Compound; Symmetry; Functional; Largest atomic moment [μB]; Magnetisation [T]; Lead of parallel spins over the best other order [meV per magnetic atom]
LiLa₂CoO₆; R-3, No. 148; r2SCAN meta-GGA; 1.41; 0.21; 9